Task: estimate the RPBE//rev-vdW-DF2 result for the surface step CpAlCl2(a) → AlCl₂(a) + Cp(a) on a RuAl(110) slab terminated by both Al and Ru (remark: this method puts whole depositions too far uphill; an adsorbate's ring lies on the surface, and has nearly left its metal).
Answer: ΔrE for separately adsorbed species -0.11 eV

Q: What does rev-vdW-DF2 give for EtCpH* → EtCp* + H* on the Ir(100) surface (EtCpH: 1-ethylcyclopentadiene) (remark: not checked against measurements)?
A: The ΔrE for separately adsorbed species is -0.72 eV.

Task: estimate the r2SCAN+rVV10//rev-vdW-DF2 result for Si₃H₈* dissociation into SiH₃SiHSiH₃* and H* on Si-terminated Mo₃Si(110) with 7.4 preadsorbed Br atoms per nm² (supercell area of 1.35 nm²) (remark: not checked against measurements; it may split as it lands; the layer rearranges into a higher form than its reference, and a lower one may exist).
Answer: ΔrE for separately adsorbed species 0.62 eV

Q: What does r2SCAN+rVV10//rev-vdW-DF2 give for Al(C₂H₅)(CH₃O)* → Al(C₂H₅)* + CH₃O* on aluminum-terminated D0₂₃-phase ZrAl₃(110) (remark: this method puts whole depositions too far uphill)?
A: The ΔrE for separately adsorbed species is 0.05 eV.

Q: What does rev-vdW-DF2 give for the reaction Ni(iPr-amd)2* → Ni(CH3CH(CH3)NC(CH3)NC(CH3)CH3)(iPr-amd)* + H* on Al-terminated Ni2Al3(10-11) (iPr-amd: N,N'-diisopropylacetamidinate) (remark: this method puts whole depositions too far uphill)?
A: The ΔrE for separately adsorbed species is -0.07 eV.

Task: estimate the RPBE//rev-vdW-DF2 result for the C₂H₆* → C₂H₅* + H* step on the (101) face of Al/Cu-terminated θ-CuAl₂ (remark: not checked against measurements).
Answer: ΔrE for separately adsorbed species 0.40 eV

Task: estimate the RPBE//rev-vdW-DF2 result for the rearrangement of Hf(NH)F₄* into Hf(HF)NF₃* on the Hf/N termination of HfN(100) (remark: this method puts whole depositions too far uphill).
Answer: ΔrE for separately adsorbed species 2.72 eV

Task: estimate the r2SCAN on r2SCAN+rVV10 geometries result for the reaction Ta-N + H2S → Ta-SH + H-N of one molecule with one Ta-N bond in glassy Ta₃N₅ (for a single typical 2.09 Å bond, target Ta 5-fold coordinated by N, leaving N 4-fold by Ta at 97°, 99° and 148° to the bond) (remark: the same calculation in r2SCAN+rVV10 missed its lab check on reaction energies; a learned potential made the glass; other bonds change too; the search is unsure in glasses with a metal; the attacked bond doesn't fully break).
Answer: ΔrE relative to the infinitely separated molecule and glass, negative if exoergic 1.81 eV

Q: What does rev-vdW-DF2//r2SCAN+rVV10 give for the reaction PH2* → PH* + H* (decomposition of an adsorbed fragment; the group's H moves to a surface Si atom that is bonded to its site) at the two atoms of one dimer (Si-PH2 and bare Si) on 2×1-reconstructed 3C-SiC(001) surface, otherwise fully H-terminated (1.52 nm² supercell) (remark: not checked against measurements; the reference surface relaxed to a lower form)?
A: The E_rxn is -0.28 eV.

Q: What does ωB97M-V//r2SCAN+rVV10 give for the reaction Ge-H* + Ti(NMe2)4 → Ge-Ti(NMe2)3* + HNMe2 (ligand exchange on a hydrogen-ended surface) on Ge(111) surface with every top-layer Ge atom singly H-terminated (1.25 nm² supercell) (remark: not checked against measurements)?
A: The energy of the separated products relative to the separated reactants is -0.39 eV.

Q: What does r2SCAN+rVV10 give for the reaction Se-Se + H2 → Se-H + H-Se of one molecule with one Se-Se bond in glassy As₂Se₃ (d(Se–Se) = 2.37 Å, site selected for a low-lying TS, attacked Se (1 Se + 1 As), leaving Se (1 Se + 1 As, at 86° to the bond)) (remark: this method missed its lab check on reaction energies; a learned potential made the glass)?
A: The ΔrE relative to the infinitely separated molecule and glass, negative if exoergic is 0.06 eV.

Task: estimate the PBE0-D3(BJ) on r2SCAN+rVV10 geometries result for the reaction Si-O + HCl → Si-Cl + H-O of one molecule with one Si-O bond in glassy Hf₂Si₂O₅N₂ (at one 1.6 Å bond picked for a low transition state and for a low product, with the attacked Si bonded to 3 O and 1 N, and the leaving O to 1 Si and 1 Hf at an angle of 137° to the bond) (remark: the same calculation in r2SCAN+rVV10 missed its lab check on reaction energies; a learned potential made the glass; other bonds change too; the search is unsure in glasses with a metal; the attacked bond doesn't fully break).
Answer: ΔrE relative to the infinitely separated molecule and glass, negative if exoergic -0.20 eV

Task: estimate the r2SCAN+rVV10 result for the etch step F(g) → F (on its neighbour Si), with the surface's Si-Si parted (the first reaction of F• near the Si-Si dimer bond of (*O)(*Si)(*SiF)SiF; O inserted in one of its back bonds) on Si(100)-(2×1) passivated with one F per dimer atom (two per dimer) (1.18 nm² supercell) (remark: not checked against measurements; its electronic state is in doubt).
Answer: reaction energy referenced to the separated reactants -3.69 eV

Q: What does RPBE//rev-vdW-DF2 give for the reaction Mo(C6H6)2* → Mo(cyclo[CCHCHCHCHCH])(C6H6)* + H* on Si-terminated Mo5Si3(110) (remark: this method puts whole depositions too far uphill)?
A: The ΔrE for separately adsorbed species is -1.09 eV.

Q: What does optB88-vdW//rev-vdW-DF2 give for the reaction TiCp2(NH)* + H* → TiCp(NH)* + CpH* on N/Ti-terminated TiN(100) (remark: this method puts whole depositions too far uphill)?
A: The ΔrE for separately adsorbed species is 0.52 eV.

Q: What does r2SCAN+rVV10 give for the etch step SF6(g) → 2 F (each on 1 In) + SF4 (near the surface, with no covalent bond to it) (SF6 breaking its S-F bond) on pristine InP(110) surface (1.47 nm² supercell) (remark: not checked against measurements; its electronic state is in doubt)?
A: The reaction energy referenced to the separated reactants is -0.83 eV.